DFT results

compound  symmetry  system  theory  remark  result  lab value
Ba2Rh2Zn  R-3m  (11-20) surface, 4.4 Å film  DFT (LDA)  doubtful  work function Φ 1.87 eV  -
theta-Al2O3(100) surface  -  film thickness 5.7 Å  DFT-PBEsol  -  surface formation energy 0.71 J m⁻²  Al2O3 (phase not stated): mean surface energy = 0.905 J/m² (face)